First-principles data

trigonal Bi2Sr3 (space group P-3m1, trigonal), Sn_{Bi}, 1 of 12 replaced | r2SCAN+D3(BJ) (remark: doubtful: the moment doesn't fit the electron count, so bands are partly filled on this k-mesh) | net spin magnetic moment per cell 0.896 μB | largest local spin magnetic moment μ_spin 0.302 μB
monoclinic NbLi5O5 (space group C2/c, monoclinic), Vac_{Li}[0] (site 1 of 3), supercell size: 44 atoms | vdW-DF-cx | net spin magnetic moment per cell 0.995 μB | largest local spin magnetic moment μ_spin 0.219 μB
trigonal GaInAsSb (space group P3m1, trigonal), Zn_{Ga}, 1 of 9 replaced | vdW-DF-C09 (remark: doubtful) | net spin magnetic moment per cell 0.000 μB | largest local spin magnetic moment μ_spin 0.000 μB
rocksalt CeN, P_{N}, with 25% phosphorus | AM05 (remark: doubtful) | net spin magnetic moment per cell 0.001 μB